DFT results

MoCo2Al [P4/mmm], neutral C interstitial, 32-atom cell by DFT (r2SCAN) -> largest host-atom relaxation distance 0.146 Å